DFT results

Sr2NbO4 [I4/mmm], In substituting for Nb, 1 in 5
functional: r²SCAN
density of states within about 0.4 eV of the Fermi level: 0.266 states/eV per atom

Hf12In3Mg [P4/mmm, No. 123], Zr dopant on a Hf site (ZrHf) (site 4 of 5), with 8.33% zirconium
functional: PBEsol
density of states within about 0.4 eV of the Fermi level: 0.834 states/eV per atom

As2In5N2P [Imm2, No. 44]
functional: SevenNet-0 (machine-learned potential)
remark: without LO-TO splitting
highest zone-center phonon: 402 cm-1

CoMn2O6 [P-31m, No. 162], atomically thin sheet, layer number N = 1
functional: HSE03
largest spin moment on one atom: 3.024 μB

ScTiP [P4/nmm], neutral N interstitial, 48-atom cell, from the pure elements
functional: PBEsol
formation energy: -1.90 eV

AuCa4Pt [P4/mmm, No. 123], (101)-oriented surface, 12.1 Å thick layer
functional: mBEEF
work function: 2.80 eV

Pt3V [P21/m, No. 11]
functional: r²SCAN
density of states within about 0.4 eV of the Fermi level: 0.828 states/eV per atom

GaLaY3Zn3 [R3m, No. 160]
functional: PET-OMat-S (machine-learned potential)
shear modulus (Hill average): 29.68 GPa
Young's modulus (Hill average): 75.21 GPa
highest zone-centre vibration of the computed cell: 145.1 cm⁻¹
energy of mixing from La4Zn3Ga and Y4Zn3Ga in the R-3m structure: 17.12 meV/atom
Poisson's ratio (Hill average): 0.267
longitudinal speed of sound in a polycrystal: 4.000 km/s

Ca2GeS4 [Fddd, No. 70], (010)-oriented surface, 12.1 Å thick layer
functional: r²SCAN+rVV10+SOC
electron affinity: 3.75 eV

HfTi5Nb2N8 [I4/mmm]
functional: r²SCAN
lattice constant a: 6.119 Å
lattice constant c: 8.640 Å

Co3FePd3 [Imm2, No. 44], (010)-oriented surface, 8.9 Å thick layer
functional: PET-OMat-S (machine-learned potential)
surface energy: 1.94 J/m2

NiAs-type ScTe [P63/mmc], Mn substituting for Sc, 1 in 18
functional: PBEsol
lattice constant a: 4.060 Å
lattice constant c: 6.851 Å
mean distance from the doped site to its 6 nearest neighbours: 2.838 Å
change in volume per atom: -0.332 %